r2SCAN predicts that Ti6RuSi11 (titanium ruthenium silicide) (P1) (intermediate defect pair) has a minimum Ru–Ru separation of 2.893 Å.
r2SCAN predicts that Y7RuO12 (yttrium ruthenium oxide) (P1) (two solute atoms near each other) has a minimum Ru–Ru separation of 3.379 Å.